Calculated properties

amorphous SiO2 surface bearing 4.1 OH groups per nm², reaction O-H* + SiMe3Cl → O-SiMe2Cl* + CH4 (first ligand exchange), 1.45 nm² slab cell by r2SCAN+rVV10 (remark: one patch of a glass that a learned potential made) → Si–O distance for the bond formed in the reaction, in the product 1.63 Å